According to r²SCAN, Ca2PdCu (P21/m) has a 400–700 nm absorption cross section per volume of a sphere in water in the small-particle limit of 31 μm²/μm³ and a 700–1350 nm absorption cross section per volume of a sphere in water in the small-particle limit of 7.1 μm²/μm³.